Calculated properties

formula  symmetry  case  functional  Sb Bader charge [e]  Sb site moment, m(Sb) [μ_B]  defect relaxation volume [Å3]  shortest antimony-silicon distance [Å]  shortest antimony-titanium distance [Å]
titanium monosilicide  Pnma  Sb_Si  DFT-r2SCAN  -1.16  0  10.5  2.59  2.62